r²SCAN-D4/SMD//B3LYP-D4 run on wet-chemical Ge-Si bond oxidation in SiGe (GeH2(OH)-SiH3 cluster) by aqueous H2O2 containing HCl, 3 extra explicit H2O, preassociated etchant at 1 mol/L, multistep oxidation (remark: this method missed its lab check; in ωB97M-V/SMD it lies below a neighboring minimum, so is no barrier from that side) finished: ΔG‡(TS1) vs. separated reactants (Si–O formation + H transfer, 25 °C) = 54.9 kJ/mol
PBE0-D3(BJ)/SMD//B3LYP-D4 run on wet-etch step cleaving the Ge-H bond of GeH2(GeH3)-H (Ge cluster model) with OH⁻ and N(CH3)4⁺ in water, adduct-free direct pathway, 1 M etchant as a preformed complex, 3 added explicit waters (remark: this method missed its lab check; no saddle was found, so a constrained structure stands in for it) finished: Gibbs energy at 25 °C of transition state 1 (Ge–O formation with Ge–H scission) with respect to the infinitely separated reactants = 113.5 kJ/mol
PBE0-D3(BJ)/SMD//B3LYP-D4 run on Si-O scission of Si(CH2CH2CF3)(OH)2-OSiH3 by H2O in pure water, modelling a low-k film or a silane-derived monolayer, microsolvated by 3 additional waters, in pure water, associative channel (remark: this method missed its lab check; in ωB97M-V/SMD it lies below a neighboring minimum, so is no barrier from that side) finished: Gibbs free energy of the first transition state (Si-O bond formation and 2 H transfers) relative to the separated reactants at 25 °C = 94.6 kJ/mol, ΔG_TS2 (Si-O breaking + H transfer, T = 25 °C, relative to the free reactants) = 91.9 kJ/mol
r²SCAN-D4/SMD//B3LYP-D4 run on H3O⁺-assisted hydrolysis of Si(OH)3–CH3 (a cluster mimicking low-k organosilica) at the Si–C bond in water, with 4 extra water molecules treated explicitly, 1 mol L⁻¹ etchant, via a dissociative pathway (remark: this method missed its lab check; a structure keeps a stray imaginary mode; probably too high, as the hydronium must stay beside the bond) finished: Gibbs energy of the first transition state relative to the separated reactants (Si-C breaks and H transfer, 25 °C) = 151.4 kJ/mol